Calculated properties

DFT-r2SCAN predicts that Ca4FeZr4Ge7O28 in P1, triclinic has a cell volume per atom of 13 Å³/atom.